Calculated properties

Compound; Space group; Method; Result
Cd2KMg2P3; R-3m; r2SCAN+rVV10; net spin moment 0.00 Bohr magnetons per atom
CaLa3Ni4O12; P-42m; r2SCAN; theoretical energy gap 0.00 eV
CaLu2N4U; I4/mmm; r2SCAN; "highest magnetic moment on any atom 0.91 Bohr magnetons; magnetization 0.00 T; magnitude of the spin polarization at the Fermi level 0.0 %; FM stabilisation energy against the most favourable competing order -11 meV per magnetic atom"
BaBr4Ra; P4/mmm; an optimally tuned hybrid with spin-orbit coupling; theoretical energy gap 7.34 eV